BEEF-vdW predicts that CdHf₃N₄ [Pm-3m] has a lowest optical phonon at the zone centre (negative if imaginary) of 108.8 cm⁻¹.
HSE06 gives Sr₄ZnCuO₆ [C2/m] a largest spin moment on one atom of 0.620 μB.
r2SCAN gives ordered In₀.₅Ga₀.₅As₀.₂₅Sb₀.₇₅ [Pmm2] (-2% (100) biaxial strain) an energy relative to the unstrained cell of 7.317 meV/atom and a mean in-plane stress, positive in tension of -1.946 GPa.
MACE-MPA-0 (machine-learned potential) predicts that AlBNP [Pmc2₁] has a formation energy of -0.57 eV per atom.
PET-OMat-S (machine-learned potential) predicts that Ti2NbC2 [C2/c] has a formation energy of -0.71 eV per atom.
vdW-DF-cx predicts that MnNiCu₂ [I4/mmm] has a net magnetic moment of 1.03 μB per atom.
PET-OMAD-S (machine-learned potential) gives ordered Ge₀.₂₅Si₀.₇₅ [Pmmn] a lowest optical phonon at the zone centre (negative if imaginary) of 90.05 cm⁻¹.
N12-SX predicts that half-Heusler NbIrGe has a theoretical smallest direct gap of 2.206 eV.
PBEsol predicts that Cu₂ZnGeS₃Te [Cm] (+1.5% [001]/[010] shear strain) has an energy relative to the unstrained cell of 0.509 meV/atom and a shear stress of 0.544 GPa.
r2SCAN predicts that ordered In₀.₅Ga₀.₂₅Al₀.₂₅Sb [Amm2] has a volume of 32.1 Å³ per atom.
DD-RSH-CAM predicts that tetragonal PbTiO₃ [P4mm] has a theoretical band gap of 3.60 eV.
TPSS gives Ta₂C [R-3m] (constrained to the Hf₂C lattice) a density of states within about 0.2 eV of the Fermi level of 0.652 states/eV per atom and a mean Fermi velocity of 2.819 10⁵ m/s.